First-principles data

BiGeRuO7 in P1; r2SCAN+rVV10; net magnetic moment μ: 0.00 Bohr magnetons per atom
MnGeSi2N5 in P21/m; r2SCAN+rVV10; net magnetic moment μ: 0.00 Bohr magnetons per atom
tetragonal Mn<sub>3</sub>Al<sub>5</sub> in No. 122; DFT-r2SCAN; net magnetic moment μ: 0.00 Bohr magnetons per atom
rhombohedral Sr<sub>3</sub>Ni<sub>2</sub>O<sub>6</sub> in No. 167; r2SCAN+U (remark: the magnetic order is undecided); net magnetic moment μ: 0.18 Bohr magnetons per atom
triclinic Ga<sub>2</sub>Sn<sub>2</sub>O<sub>3</sub> in No. 2; r2SCAN+rVV10; net magnetic moment μ: 0.00 Bohr magnetons per atom
rhombohedral CaZrO in No. 160; DFT-r2SCAN (remark: the magnetic order is undecided); net magnetic moment μ: 0.03 Bohr magnetons per atom
RbLiO2 in C2/m; DFT-r2SCAN; net magnetic moment μ: 0.00 Bohr magnetons per atom
monoclinic Y<sub>4</sub>B in No. 10; DFT-r2SCAN (remark: the magnetic order is undecided); net magnetic moment μ: 0.00 Bohr magnetons per atom
Sr3Lu2Fe2Nb2As2N6S in I4/mmm; DFT-r2SCAN; net magnetic moment μ: 0.00 Bohr magnetons per atom
trigonal Li<sub>2</sub>NiN in No. 164; DFT-r2SCAN; net magnetic moment μ: 0.00 Bohr magnetons per atom
orthorhombic Li<sub>2</sub>TaO<sub>3</sub> in No. 40; DFT-r2SCAN; net magnetic moment μ: 0.00 Bohr magnetons per atom
monoclinic SrCuAsF<sub>7</sub> in No. 7; DFT-r2SCAN; net magnetic moment μ: 0.00 Bohr magnetons per atom